Calculated properties

With SevenNet-0 (machine-learned potential), we obtain for a neutral Se vacancy (site 1 of 3) in NbWSe3Te [P3m1] (24-atom cell, from the pure elements) (remark: doubtful: it includes the strain energy of another functional's geometry) a formation energy E_f of 2.1 eV.